Computed values

HSE12s gives an Ag3Cu4(100) slab (space group I4/mmm) (4.2 Å film) a theoretical energy band gap of 0.00 eV.